Calculated properties

According to rVV10, InBi₂SbTe₆ (space group Pm) has a heat of formation of -0.20 eV atom⁻¹.
At the PBEsol+DMFT level, CsCrTeO6 (space group P312) (at 5 GPa) shows a max. long-lived d moment (PM state) of 1.017 μ_B, an instantaneous d-shell moment (maximum over sites) of 1.833 μ_B and a quasiparticle mass renormalization of 3.509.